DFT results

| Crystal | Space group | Method | Remark | net magnetic moment μ [μB/atom] |
|---|---|---|---|---|
| rhombohedral CdGa4P4S | R3m, rhombohedral | HSE06+D3 | - | 0.00 |
| orthorhombic Mg2CdO3 | Cmc2_1, orthorhombic | HSE06 | - | 0.00 |
| orthorhombic NaAs | P2_12_12_1, orthorhombic | r2SCAN | - | 0.00 |
| trigonal Ca7LaN3 | P3m1, trigonal | optB86b-vdW | - | 0.00 |
| tetragonal Cu4TiTe4 | I-42m, tetragonal | r2SCAN+rVV10 | - | 0.00 |
| tetragonal CaRuB | P4/nmm, tetragonal | vdW-DF3-opt2 | - | 0.00 |
| monoclinic GaAlS3 | Cc, monoclinic | r2SCAN+rVV10 | - | 0.00 |
| tetragonal ScSnO | P4/nmm, tetragonal | r2SCAN | - | 0.00 |
| trigonal barium zinc oxide | P3_121, trigonal | r2SCAN+rVV10 | - | 0.00 |
| rhombohedral Ho2Co15Ni2 | R-3m, rhombohedral | r2SCAN | 4f moments left out | 1.39 |
| tetragonal Zn2SnGeN4 | I-4, tetragonal | r2SCAN | - | 0.00 |
| Ag3HfTe4 | P-43m | r2SCAN | - | 0.00 |
| ferroelectric lithium metatantalate | R3c, rhombohedral | HSE06 | - | 0.00 |
| tetragonal LaBiSe | P4/nmm, tetragonal | r2SCAN | - | 0.00 |
| orthorhombic LuBiS3 | Pnma, orthorhombic | HSE06 | - | 0.00 |
| orthorhombic gadolinium scandium oxide | Pnma, orthorhombic | HSE06 | the magnetic order is undecided | 0.00 |
| rhombohedral Bi3Se2 | R-3m, rhombohedral | r2SCAN+rVV10 | - | 0.00 |
| orthorhombic ThAl4Si2 | Cmmm, orthorhombic | r2SCAN | - | 0.00 |
| BaAu2GeS4 | I222 | r2SCAN+rVV10 | - | 0.00 |
| tetragonal CaMg30VO32 | P4/mmm, tetragonal | r2SCAN+U | the magnetic order is undecided | 0.05 |
| beta-tricalcium dinitride | - | rev-vdW-DF2 | - | 0.00 |
| monoclinic BiInS | C2/m, monoclinic | vdW-DF-cx | - | 0.00 |
| trigonal Ta4CN | P-3m1, trigonal | r2SCAN | - | 0.00 |
| orthorhombic CuMg2GaS4 | Pmn2_1, orthorhombic | B3LYP | - | 0.00 |
| monoclinic magnesium metaphosphate | C2/c, monoclinic | r2SCAN | - | 0.00 |
| NbTe3 | Cmcm | optB86b-vdW | - | 0.00 |
| orthorhombic MgSn2O5 | Cmcm, orthorhombic | r2SCANh | - | 0.00 |
| CrP3O9 | Cc | r2SCAN+U | the magnetic order is undecided | 0.23 |
| trigonal GdTiSbO6 | P312, trigonal | r2SCAN | the magnetic order is undecided | 0.78 |
| Ca2Pt8Si | Amm2 | r2SCAN | - | 0.00 |
| tetragonal GTOS | I4/mmm, tetragonal | r2SCAN | - | 0.00 |
| InPS4 | I-4 | HSEsol | - | 0.00 |